DFT results

Ti₂CrAg (P4/mmm, tetragonal), (110) surface plane, 8.5 Å film by LDA -> work function φ 4.46 eV
ZnIn₂S₄, neutral zinc-site vacancy in a sheet, 28-atom cell by r2SCAN (remark: doubtful: the moment doesn't fit the electron count, so bands are partly filled on this k-mesh) -> total spin magnetic moment of the cell 1.897 Bohr magnetons, maximum local spin moment 0.387 Bohr magnetons
scheelite-type ScVO4 (I41/a), Ru substituting for Sc, 1 in 10 by r2SCAN+D3(BJ)-ATM -> substitution energy 9.02 eV
Rb₄HfTe₄ (I4̄2m, tetragonal), (110) surface plane, 15.7 Å film by PBEsol -> E_surf 0.20 J/m^2
Fe2NiAs (I-4), (110) surface, 12.9 Å film by HSE06 (remark: doubtful) -> work function φ 4.29 eV
Au₂CuSn₃ (P6₃22, hexagonal), (112̄0) surface plane, 3.7 Å film by r2SCAN -> density of states within about 0.2 eV of the Fermi energy 0.435 states/eV per atom
WMoGeSi₃ (P4mm, tetragonal), tin-on-silicon substitution (next to 4 Ge, 1 Mo, 1 Si and 4 W), 1 in 12 by r2SCAN -> substitution energy 1.91 eV
RhNiCu2 (R-3m), (11-20) surface, 3.9 Å film by HSE06 -> work function φ 4.09 eV
NbIr (P4/mmm, tetragonal) by PBEsol+DMFT -> largest long-lived d-shell local moment in the paramagnetic state 0.094 Bohr magnetons, largest equal-time local magnetic moment of any d shell 1.714 Bohr magnetons
Mn₂Ni₃Ge (R3̄m, rhombohedral), neutral nickel-on-germanium antisite, 24-atom cell, from the pure elements by PET-OMat-S (machine-learned potential) -> formation energy E_f 0.68 eV
TiRu₂Ge, thin film exposing the (110) face, about 8 Å thick, with Sn for the outermost Ge by HSE06 -> density of states within about 0.2 eV of the Fermi energy 0.318 states/eV per atom
TaAlB (Cmcm), (001) surface, 4.6 Å film by HISS -> work function φ 4.18 eV